Simulation summary

Compound & Symmetry & System & Functional & Net spin on all the Hf atoms [electrons] & Net spin on all the O atoms [electrons] & Net spin on all the S atoms [electrons] & Net spin on all the Ta atoms [electrons] \\
\hline
monoclinic HfO2 & P21/c & S on O's site next to Ta on Hf's site, charge 0, spin 1/2, on the O site with 3 Hf at a mean 2.08 Å, about C1 symmetry & HSE06 & 0.07 & 0.23 & 0.03 & 0.67 \\